We ran DFT-LDA on a v$_\text{P}^{×}$ center (next to 3 Cu) in Ca$_{2}$AuCuP$_{2}$ (#187) (24-atom cell) and found that its density of states within about 0.4 eV of the Fermi energy is 0.323 states/eV per atom. When HfZrS2Te2 (P2/m) is calculated with DFT-LDA (remark: doubtful: it includes the strain energy of another functional's geometry), the formation enthalpy is -1.23 eV/atom. We ran DFT (PBEsol) on Fe$_{4}$Pt$_{4}$Pd$_{2}$MnNi$_{5}$ (#10) and found that its density of states within about 0.4 eV of the Fermi energy is 0.924 states/eV per atom, its degree of spin polarisation around E$_{F}$ is -48.03 %, its maximum phonon frequency at Γ (simulation cell) is 270.8 1/cm, its largest single-site spin moment (m$_{max}$) is 3.519 μB and its alloy formation enthalpy from the C2/m parent compounds Fe$_{2}$Pt$_{2}$PdNi$_{3}$ and Fe$_{2}$Pt$_{2}$PdMn$_{3}$ is -11.89 meV atom⁻¹. When a Ni$_\text{Al}$ center in YScPt$_{4}$Al$_{2}$ (#187) (1 in 8) is calculated with PET-OMat-S (machine-learned potential), the substitution energy E$_{sub}$ is 1.74 eV. We ran HSEsol on a sheet of AlAsSiS (P3m1) (3 layers) and found that its calculated direct band gap is 1.723 eV and its harmonic average of the effective mass of holes over crystal directions is 0.178 m0. When an In$_\text{Zn}$ center in zinc silicate phase II (1 in 12) is calculated with r2SCAN+D4, the substitution energy E$_{sub}$ is 1.86 eV. We ran HSE06 hybrid DFT on rock-salt indium(III) phosphide and found that its density of states within about 0.4 eV of the Fermi energy is 0.408 states/eV per atom. When a (110)-oriented film of HfTa$_{2}$Mn$_{3}$ (about 9 Å thick) is calculated with PBEsol+DMFT, the max. long-lived d moment (PM state) is 1.153 μB, the largest equal-time local magnetic moment of any d shell is 2.256 μB and the quasiparticle mass enhancement is 1.747. We ran r2SCAN+rVV10 on TiVCoAl (#216) and found that its net spin moment is 0.75 μB/atom. We ran DFT (PBEsol) on LiYS$_{2}$ (#141) and found that its volumetric mass density is 3.350 g/cm^3, its average distance from each atom to its closest neighbor is 2.690 angstrom, its lattice parameter a is 5.379 angstrom, its unit-cell edge length c is 10.96 angstrom and its average bond length from Y to its 6 closest atoms is 2.692 angstrom. We ran DFT (PBEsol) on a Pb$_\text{In}$ center in InAu$_{5}$Sb$_{2}$ (#11) (1 in 4) and found that its substitution energy E$_{sub}$ is 0.12 eV. When a v$_\text{H}^{×}$ center in Cs$_{4}$HF$_{3}$ (#221) (32-atom cell) is calculated with DFT-LDA, the total magnetic moment per cell is 0.952 μB and the largest single-site spin moment (m$_{max}$) is 0.276 μB. We ran r2SCAN meta-GGA on Ag$_{7}$Zn$_{2}$Ga$_{2}$(010) (#44) (17.6 Å film) and found that its average distance from each atom to its closest neighbor is 2.680 angstrom, its slab thickness between the outermost nuclei is 16.35 angstrom and its separation of the closest pair of atoms is 2.640 angstrom. We ran AM05 on TaV$_{2}$N(001) (#12) (5.6 Å film) and found that its density of states within about 0.2 eV of the Fermi energy is 0.961 states/eV per atom, its degree of spin polarisation around E$_{F}$ is -2.83 % and its largest single-site spin moment (m$_{max}$) is 1.379 μB. When a Mo$_\text{Mn}$ center in MnFeCo$_{2}$Ni$_{4}$ (#115) (1 in 4) is calculated with r2SCAN meta-GGA, the substitution energy E$_{sub}$ is 0.81 eV. We ran DFT (PBEsol) on Ti4Zn2AlGa5 (Cm) and found that its density of states within about 0.4 eV of the Fermi energy is 0.452 states/eV per atom and its alloy formation enthalpy from the Cmmm parent compounds Ti$_{2}$ZnAl$_{3}$ and Ti$_{2}$ZnGa$_{3}$ is -2.235 meV atom⁻¹. When a 2D sheet of TaWS$_{4}$ (#59) (2 layers) is calculated with HSE06+D3(BJ), the vacuum work function is 6.10 eV. We ran DFT (PBEsol) on a Fe$_\text{Mn}^{×}$ center in HfZrMnFe (#216) (32-atom cell, from the pure elements) and found that its formation energy is -0.44 eV. We ran r2SCAN meta-GGA on the (100) surface of CeOBiS2 (P4/nmm) (8.1 Å film) and found that its density of states within about 0.2 eV of the Fermi energy is 0.770 states/eV per atom, its degree of spin polarisation around E$_{F}$ is 65.12 % and its largest single-site spin moment (m$_{max}$) is 0.702 μB. When CoPdNi$_{3}$ (#160) is calculated with MACE-MPA-0 (machine-learned potential), the formation enthalpy is 0.06 eV/atom. We ran r2SCAN+SOC on the (101) surface of Ta5Nb4Pd (P4/mmm) (12.8 Å film) and found that its density of states within about 0.2 eV of the Fermi energy is 0.967 states/eV per atom. We ran TM on Hf$_{3}$Zr$_{2}$N$_{4}$(110) (#12) (12.1 Å film) and found that its vacuum work function is 3.57 eV. We ran HSEsol+SOC on a (100)-oriented film of Sc$_{3}$PdO (about 9 Å thick (on the ordered crystal's own axes), with Bi for the outermost Sc) and found that its density of states within about 0.2 eV of the Fermi energy is 0.460 states/eV per atom. When CuHg$_{2}$GaSe$_{4}$ (#121) is calculated with r2SCAN meta-GGA, the lattice parameter a is 5.827 angstrom and the unit-cell edge length c is 12.00 angstrom. When an Ag$_\text{Cu}$ center in SrCu$_{4}$Sn (#216) (1 in 16) is calculated with MACE-MPA-0 (machine-learned potential), the substitution energy E$_{sub}$ is -0.04 eV. When BeCd$_{3}$S$_{4}$(100) (#121) (8.4 Å film) is calculated with HSEsol, the VBM depth below vacuum is 6.71 eV. When Hf$_{2}$ZrSnS$_{8}$ (#12) is calculated with PET-MAD-S 1.6+D3(BJ) (machine-learned potential), the G$_{H}$ is 22.85 GPa, the E$_{Hill}$ is 56.66 GPa and the ν$_{VRH}$ is 0.240. We ran DFT (PBEsol) on a neutral O interstitial in AuRhO2 (P63/mmc) (32-atom cell, from the pure elements) and found that its formation energy is 0.97 eV. When Bi substituting for Si (next to 1 Co, 7 Sc and 1 Si) in Sc2CoSi2 (C2/m) (8.33% Bi) is calculated with DFT-LDA, the density of states within about 0.4 eV of the Fermi energy is 0.698 states/eV per atom. We ran DFT (PBEsol) on CaCoNiGe$_{2}$(100) (#119) (7.9 Å film) and found that its vacuum work function is 4.05 eV. When B$_{5}$P$_{2}$AsSb$_{2}$(11$\bar{2}$0) (#160) (3.4 Å film) is calculated with MS0, the EA is 3.96 eV. When a Hf$_\text{Mo}$ center in 2H-molybdenum ditelluride (#194) (1 in 8) is calculated with HSE06 hybrid DFT (remark: doubtful), the calculated gap between the highest occupied and lowest unoccupied levels is 0.117 eV.